Zn2SiS2 [Imm2] (temperature: 300) was studied in Boltzmann equation in the hybrid HSE06, where its HSE06-BTE ⟨κl⟩ at 300 K equals 11.43 W/m-K, its min. principal κL (300 K, BTE, HSE06) equals 9.85 W/m-K, its κL anisotropy (max/min) at 300 K from the HSE06 phonon BTE equals 1.26, its phonon ⟨Γ/ω⟩ at 300 K (HSE06, BTE) equals 1.65 % and its off-diagonal fraction κOD/κL at 300 K from phonon Boltzmann transport at the HSE06 level equals 1.45 %.